First-principles data

crystal	space group	method	remark	electronic DOS in a window of about ±0.4 eV centered on the Fermi energy [states/eV per atom]
chromium sesquiselenide (Cr2Se3)	R-3, rhombohedral	r²SCAN	doubtful: the average over energy may be far from the value at the Fermi level itself, and can even change the other way	0.107
hcp Sr	P63/mmc	RPBE	doubtful	1.409